* a-InGaZnO4 (cooling rate 3 K/ps), O atom (bonded to 4 In at 2.09 to 2.39 Å), defect-free, melt-quenched sample 3: LAK on r²SCAN geometries (remark: such values missed their lab check; a learned potential made the glass) ¹⁷O quadrupole coupling constant (C_Q) 2.21 MHz
* amorphous mixed oxide of indium, gallium and zinc in the atomic proportions 3:1:1, O atom (bonded to 1 In, 1 Ga and 1 Zn; 2.19 Å from the defect) at interstitial H (charge -1; as H on metal; nearest metals Zn at 1.7 Å, In at 1.9 Å, Zn at 2.5 Å, Ga at 3.0 Å and In at 3.1 Å): LAK on r²SCAN geometries (remark: such values missed their lab check; a learned potential made the glass; usually not the lowest form at this charge) ¹⁷O quadrupole coupling constant (C_Q) 4.91 MHz